## Si, Te–Au defect pair (Te_Si–Au_Si), charge +1, spin 1, about C3v symmetry, nucleus: Au with 3 Si at 2.40 Å and 1 Te at 2.74 Å, part of the defect and with the most spin
DD-PBE0 on HSE06 geometries results
remark: transition-metal guests' couplings missed their lab check; the ground state is unsure; the orbital term is left out, and may be large
¹⁹⁷Au isotropic hyperfine coupling constant: -38.2 MHz
¹⁹⁷Au hyperfine anisotropy parameter (A∥ − a_iso)/2: -10.4 MHz

## adsorbate-free Cu (111) facet, C atom (bonded to 3 H and N; one of 4 alike) of intact adsorbed Mo(NtBu)2(NMe2)2, coverage = 0.67/nm2
r2SCAN ΔSCF on r2SCAN+rVV10 geometries results
remark: its lab check passed, but had no case like this
C 1s core-level binding energy (CLBE, Fermi-level reference, aligned to one measured peak): 285.51 eV

## W (Im-3m, #229), ordered alloy with palladium at a site fraction x = 1/16 on the tungsten sublattice, W15Pd cell in Pm-3m, no net charge, uniaxial-stress tension in [100], other stress components zero
r2SCAN meta-GGA results
transverse strain along [010] at 15% tensile strain: -4.9 %
transverse strain along [010] at 17.5% tensile strain: -5.9 %

## amorphous 2:1:1 indium-gallium-zinc oxide, O atom (bonded to 3 In and 1 Zn; 3.88 Å from the defect) at an O vacancy holding one H (charge -1; as H on metal; the missing O was bonded to 3 In and 1 Zn; nearest metals In at 1.8 Å, In at 2.1 Å, Zn at 2.2 Å, In at 2.3 Å and Ga at 3.2 Å)
r2SCAN meta-GGA results
remark: not checked against measurements; a learned potential made the glass; it may ionize in a larger cell; metals trap two of the electrons, and in HSE06 such forms are almost never as stable as charge +1; without the cell's charged background, about 0.2 eV higher per unit of positive charge; with the core hole its sign may differ
initial-state O 1s binding energy relative to the average for oxygen in the defect-free film: -0.59 eV
initial-state oxygen 1s core-electron binding energy minus that of the same atom without the defect: 0.02 eV

## amorphous indium-gallium oxide (3:1 In:Ga), 18 Ga atoms, quenched structure 5, no defects
LAK on r2SCAN geometries results
remark: such values missed their lab check; a learned potential made the glass
avg. ⁷¹Ga QCC magnitude (C_Q, all sites): 14.6 MHz
⁷¹Ga QCC C_Q (mean magnitude over the 9 atoms with oxygen coordination number 4): 16.5 MHz
⁷¹Ga QCC C_Q (mean magnitude over the 7 atoms with oxygen coordination number 5): 12.9 MHz

## Si2Cl6/MoSi2(110) (tetragonal phase, Mo/Si-terminated)
rev-vdW-DF2 results
ΔE_ZPE upon adsorption: -0.01 eV
net QTAIM charge on the adsorbate: -0.97 e
ΔΦ (after minus before adsorption) at one adsorbate per 1.25 nm²: 0.56 eV
maximum harmonic vibrational wavenumber of the adsorbate: 555 cm^-1

## alpha-cristobalite SiO2 (101) surface carrying 4.9 × 10¹⁴ single silanols/cm², band of the bend of CH bonded to two C and Hf (the 5th highest in wavenumber of 6 such; 2 modes per cell) at the reacting site before the step O-Hf(C5H5)(NMe2)(OH)* + H2O → O-Hf(C5H5)(OH)2* + HNMe2 (earlier: HfCp(NMe2)3 binds at O-H and loses NMe2 as HNMe2, then H2O replaces the grafted group's NMe2 with OH, releasing HNMe2), slab model with a cell area of 1.6 nm²
DFT (PBEsol) results
remark: such values missed their lab check in r2SCAN+rVV10
mean harmonic wavenumber weighted by IR intensity: 889 cm^-1

## 4H-SiC, vanadium substitutional on Si paired with a F substitutional on C, 4H polytype, charge +2, spin 1, on the hexagonal site of C and the quasi-cubic site of Si, about C1 symmetry, nucleus: Si with 4 C at 1.85 to 1.91 Å, 3.1 Å from the atom with the most spin, mean of 2 alike
DD-PBE0 on HSE06 geometries results
remark: the isotropic part lacks core polarization
²⁹Si isotropic hyperfine coupling constant: -14.0 MHz
anisotropic part b of the silicon-29 hyperfine interaction (where A∥ = a + 2b): -0.89 MHz

## zinc-blende GaAs (F-43m), Ir on Ga's site, charge 0, spin 1, about Cs symmetry, nucleus: Ga with 4 As at 2.45 to 2.46 Å, 4.01 Å from the atom with the most spin, mean of 2 alike
r2SCAN on HSE06 geometries results
remark: the ground state is unsure; the isotropic part lacks core polarization; in a test radical the isotropic part was over 25% off the all-electron value
⁶⁹Ga isotropic hyperfine coupling: 55.8 MHz
⁶⁹Ga anisotropic hyperfine parameter b (A∥ = a + 2b): 3.09 MHz

## reaction Zr(MeCp)2* → Zr(MeCp)* + (MeCp)* on Al-terminated D023-ZrAl3(110)
r2SCAN+rVV10//rev-vdW-DF2 results
remark: this method puts whole depositions too far uphill
ΔE_rxn (species adsorbed separately): -0.39 eV

## perovskite-phase SrHfO3 with 1 indium substituted for hafnium and 1 hydrogen interstitial for every 8 formula units, 0 K clamped monodomain response, lowest-energy atomic arrangement found, zero-stress geometry in P1, axes apc ≤ bpc ≤ cpc
DFT (PBEsol) results
remark: the same calculation in r2SCAN+rVV10 missed its lab check
minimum principal static relative permittivity: 23.6
middle principal value of the diagonalised static permittivity tensor: 26.9
maximum principal static relative permittivity: 32.0

## silicon vacancy near the interface of SiO2 with the (001) surface of relaxed Si0.75Ge0.25, at a depth of 3.8 Å in the Si0.75Ge0.25 from interface 1, with 1 Ge + 3 Si as nearest neighbors
HSE06 hybrid DFT results
remark: one site in one model; the defect moves or rebonds away from this site
M_tot (spin) for charge state 0: 0.00 μB
shortest interatomic distance across the vacant site, Si-Ge, for charge state q = 0: 2.47 Å